DFT results

tungsten molybdenum oxide (W<sub>3</sub>MoO<sub>12</sub>) in P4/mmm, No. 123, -3% strain along [001], no Poisson relaxation; DFT (PBE) (remark: doubtful: the gap is so narrow that the bands may be crossed or inverted); calculated band gap 0.13 eV
GeSiO4 in I41md, +2.25% uniaxial strain along [001]; PBE0@PBE; calculated band gap 5.49 eV